1. K3InO3 (P-1): r2SCAN electron density of states mass 0.47 m_e, effective density of conduction states at 300 K 8.2e+18 per cm³, distance to the next conduction band 2.63 eV, hole mass 24 m_e, hole density of states mass 20 m_e, effective density of valence states at 300 K 2.3e+21 per cm³
2. Gd5As2O10Cl (#12): r2SCAN electron density of states mass 2.1 m_e, effective density of conduction states at 300 K 7.8e+19 per cm³, distance to the next conduction band of its spin 0.04 eV, hole mass 6.0 m_e, hole density of states mass 9.8 m_e, effective density of valence states at 300 K 7.7e+20 per cm³
3. In3VO7 (Cmcm): r2SCAN electron density of states mass 1.7 m_e, effective density of conduction states at 300 K 5.8e+19 per cm³, distance to the next conduction band 0.09 eV, hole mass 1.8 m_e, hole density of states mass 2.8 m_e, effective density of valence states at 300 K 1.2e+20 per cm³
4. TlBi2O4Cl (P4/mmm): r2SCAN electron density of states mass 0.32 m_e, effective density of conduction states at 300 K 4.5e+18 per cm³, distance to the next conduction band 0.73 eV, hole mass 1.0 m_e, hole density of states mass 2.6 m_e, effective density of valence states at 300 K 1e+20 per cm³
5. RbCoSe2O8 (#2): r²SCAN+U electron density of states mass 4.5 m_e, effective density of conduction states at 300 K 2.4e+20 per cm³, distance to the next conduction band of its spin 0.26 eV, distance to the conduction bottom of the other spin 2.81 eV, hole mass 5.5 m_e, hole density of states mass 4.5 m_e
6. MnGe6Se8 (R-3): r²SCAN+rVV10 electron density of states mass 2.2 m_e, effective density of conduction states at 300 K 8.1e+19 per cm³, distance to the next conduction band of its spin 0.00 eV, distance to the conduction bottom of the other spin 0.95 eV, hole mass 0.85 m_e, hole density of states mass 0.71 m_e
7. Cs3Pr2SmTe6 (C2/m): r²SCAN+rVV10 electron density of states mass 1.2 m_e, effective density of conduction states at 300 K 3.4e+19 per cm³, distance to the next conduction band 0.29 eV, hole mass 0.58 m_e, hole density of states mass 1.1 m_e, effective density of valence states at 300 K 2.9e+19 per cm³
8. BaPtPuO6 (P-31c): r2SCAN electron density of states mass 15 m_e, effective density of conduction states at 300 K 1.4e+21 per cm³, distance to the next conduction band of its spin 0.00 eV, distance to the conduction bottom of the other spin 0.63 eV, hole mass 8.8 m_e, hole density of states mass 3.5 m_e